{"formula": "Cr1 Pt2 W1", "sg": "C2/m", "xc": "DFT (r2SCAN)", "remark": "doubtful", "highest zone-center phonon frequency of the computed cell [cm-1]": 248.7}